Calculated properties

## Zn₃₁HgO₁₆Se₁₆ in C2, monoclinic, (210) facet
DFT-r2SCAN results
γ_surf: 0.53 J m-2

## Ag24InSn7 in Imm2
DFT-r2SCAN results
magnetic moment: 0.00 Bohr magnetons per atom

## InNi₆Si in P4/mmm, tetragonal, (112) facet
DFT-r2SCAN results
γ_surf: 1.75 J m-2

## Mo₃W₂Ta₄ in P3̄m1, trigonal
DFT-r2SCAN results
ρ_calc: 15.33 g cm⁻³
E_compound − E_competing phases: 19 meV/atom
cohesive energy per atom: 7.34 eV atom⁻¹
DOS at EF: 0.53 per eV per atom

## YRh3B2 in P6/mmm
r²SCAN+rVV10 results
elongation of the Wulff shape: 1
equilibrium morphology flatness: 1.12
area fraction of the dominant facet family in the Wulff shape: 25 %
Wulff-shape surface energy Σγ_hkl A_hkl/ΣA_hkl: 2.28 J m-2
formation energy of a 5-nanometer particle: -0.543 eV atom⁻¹
equilibrium crystal shape (ECS) sphericity Ψ: 0.97

## CuGd₃O₆ in P1̄, triclinic
r²SCAN+U results
shear elastic modulus: 58 GPa
E-modulus: 153 GPa

## antifluorite dimagnesium silicide
HSE06 with spin-orbit coupling results
theoretical band gap Eg: 0.55 eV
measured: band gap 0.77 eV (antifluorite, 0 K, indirect)

## MgAg₂SiS₄ in I4̄, tetragonal
DFT-r2SCAN results
magnetic moment: 0.00 Bohr magnetons per atom

## Sr3NiZn2 in Pnma, (101) surface
BEEF-vdW, on RPBE's structures results
E_ads(H) from BEEF-vdW: -0.46 eV
E_ads(S) from BEEF-vdW: -3.05 eV
BEEF-vdW adsorption energy of H relative to that of S: 2.59 eV

## VFe₂Se₃ in Cmcm, orthorhombic, (113) facet, slab: large
DFT-r2SCAN results
DFT-r2SCAN adsorption energy of atomic hydrogen: 0.03 eV

## Ni₆MoNb in Pmm2, orthorhombic
DFT-r2SCAN results
shear elastic modulus: 91 GPa
E-modulus: 243 GPa

## Pb₆SiO₈ in F4̄3m, cubic
DFT-r2SCAN results
B0: 37 GPa

## Sn₂NiSr in Cmcm, orthorhombic
DFT-r2SCAN results
heat of formation: -0.52 eV atom⁻¹

## Sn₃K₄Se₈ in Ccce, orthorhombic
DFT-r2SCAN results
ρ_calc: 3.95 g cm⁻³
E_compound − E_competing phases: -5 meV/atom
cohesive energy per atom: 3.16 eV atom⁻¹
measured: Sn3K4Se8 (orthorhombic): density 4.06 g/cm³ (directly measured density)

## Ga₅Bi₃O₁₂ in Ia3̄d, cubic
DFT-HSE06 results
heat of formation: -1.62 eV atom⁻¹

## TiHf₃C₄ in Pm3̄m, cubic, (100) facet
DFT-r2SCAN results
ΔE_ads of undissociated CH₄ at the r²SCAN level: -0.14 eV